Computed values

We ran DFT-r2SCAN on Gd8RhTa7O32 (C2, No. 5) and found that its modulus of rigidity is 74 GPa and its Young's modulus E is 193 GPa.

When La3BiO6 (R-3, No. 148) is calculated with r2SCAN+rVV10, the mass per unit volume is 6.67 g cm⁻³, the energy relative to the most stable decomposition products is 67 meV per atom and the cohesive energy (E_coh) is 6.33 eV/atom.

When Ba3Ca2As2Te2 (R-3m, No. 166) is calculated with DFT-HSE06, the computed bandgap is 2.12 eV.

When LiSrCaMg2AlN4 (P21/m) is calculated with DFT-HSE06, the computed bandgap is 3.29 eV.